Calculated properties

compound  symmetry  method  ΔHf [eV atom⁻¹]
Y4CuAg3Sn2  Cm  SevenNet-0 (machine-learned potential)  -0.5